* Nb (Im-3m), interstitial C, in the lowest form on its migration path: RPBE (remark: the same calculation in PBEsol missed its lab check) relaxation volume 9.1 Å³